{"formula": "methylated a-SiO2 representing SiOCH, with surface densities of 2.8 nm⁻² for Si-CH3 and 1.4 nm⁻² for OH", "case": "reaction Ru(tmm)(CO)3 → Ru(tmm)(CO)2* + CO (Ru(tmm)(CO)3 = tricarbonyl(trimethylenemethane)ruthenium) at a full inhibitor layer of butyltrihydroxysilane (bound by Si(nBu)(OH)3 → SiC4H11O3* + H*; 2.8 per nm²), 1.45 nm² cell, gas at 10 Pa", "xc": "transition-state theory on ωB97M-V//r²SCAN+rVV10", "remark": "not checked against measurements; a surface atom is drawn up, over an unknown barrier; an unconfirmed saddle; one patch of a glass that a learned potential made; the slab may have a lower form; with estimated vibrations", "log10 of the rate constant of the reaction from the adsorbed state in s⁻¹ (250 °C)": -4.2}
{"formula": "amorphous Si3N4 with 4.3×10¹⁴ cm⁻² NH2 and 4.3×10¹⁴ cm⁻² NH", "case": "reaction N-H* + HfCpCl3 → N-HfCl3* + CpH (HfCpCl3 = trichloro(cyclopentadienyl)hafnium), 1.16 nm² cell, gas at 10 Pa", "xc": "transition-state theory on rev-vdW-DF2//r²SCAN+rVV10", "remark": "this method missed its lab check on sticking probabilities; its edge-sharing tetrahedra may be unusually reactive; one patch of a glass that a learned potential made; the slab has a lower form; with estimated vibrations", "log10 of the rate constant of the reaction from the adsorbed state in s⁻¹ (250 °C)": -2.8}
{"formula": "clean (0001) facet of Ru", "case": "reaction Ti(NMe2)4 → Ti(NMe2)3* + NMe2* (Ti(NMe2)4 = tetrakis(dimethylamido)titanium) at a full inhibitor layer of aniline (bound by aniline → C6H6N* + ½ H2; 1.9 per nm²), 1.57 nm² cell, gas at 10 Pa", "xc": "transition-state theory on rev-vdW-DF2//r²SCAN+rVV10", "remark": "not checked against measurements; from a constrained structure, not a true saddle; with estimated vibrations", "log10 of the rate constant of the reaction from the adsorbed state in s⁻¹ (250 °C)": -5.0}
{"formula": "amorphous Al2O3 with 7.2 OH/nm²", "case": "reaction Mo(cht)(CO)3 → Mo(cht)(CO)2* + CO (Mo(cht)(CO)3 = tricarbonyl(cycloheptatriene)molybdenum) at a full inhibitor layer of acetylacetone (enol) (bound by Hacac + OH* → C5H7O2* + H2O; 3.6 per nm²), 1.11 nm² cell, gas at 10 Pa", "xc": "transition-state theory on optB88-vdW//r²SCAN+rVV10", "remark": "not checked against measurements; a surface atom is drawn up, over an unknown barrier; an unconfirmed saddle; one patch of a glass that a learned potential made; the slab has a lower form; with estimated vibrations", "log10 of the rate constant of the reaction from the adsorbed state in s⁻¹ (250 °C)": -12.7}
{"formula": "amorphous HfO2 with 6.7 OH per nm²", "case": "reaction [C5H7O2]* + Hf(MeCp)2Me(OMe) → Me* + [C5H7O2]Hf(MeCp)2(OMe)* (Hf(MeCp)2Me(OMe) = methoxo(methyl)bis(methylcyclopentadienyl)hafnium) at a full inhibitor layer of acetylacetone (enol) (bound by Hacac + OH* → C5H7O2* + H2O; 3.3 per nm²), less one molecule per cell,, 1.19 nm² cell, gas at 10 Pa", "xc": "transition-state theory on HSE06-D3(BJ)//r²SCAN+rVV10", "remark": "not checked against measurements; one patch of a glass that a learned potential made; with estimated vibrations", "log10 of the rate constant of the reaction from the adsorbed state in s⁻¹ (250 °C)": -12.5}
{"formula": "clean (110) facet of W", "case": "reaction MoF6 → MoF5* + F* at a full inhibitor layer of acetic acid (bound by AcOH → C2H3O2* + ½ H2; 7.4 per nm²), 1.48 nm² cell, gas at 10 Pa", "xc": "transition-state theory on optB88-vdW//r²SCAN+rVV10", "remark": "not checked against measurements; a higher saddle may lie on the way; each molecule is taken to wait as the bound ion; the adsorbed precursor is ionized, so this holds only at about one per cell; the inhibitors move aside, over an unknown barrier; with estimated vibrations", "log10 of the rate constant of the reaction from the adsorbed state in s⁻¹ (400 °C)": -17.2}